Calculated properties

Q: What does r2SCAN ΔSCF give for an O atom (neighbours Ga at 1.83 Å (which has 4 O), Ga at 1.86 Å (3 O), Zn at 1.93 Å (4 O); 2.71 Å from the defect) at an O vacancy (charge 0; the missing O was bonded to 3 In and 1 Ga; nearest metals Ga at 1.8 Å, In at 2.0 Å, In at 2.4 Å, In at 2.5 Å and Ga at 3.5 Å) in amorphous In-Ga-Zn oxide (In:Ga:Zn = 2:1:2) (remark: not checked against measurements; a learned potential made the glass)?
A: The ΔBE(O 1s) relative to the O mean in the defect-free film is 0.49 eV.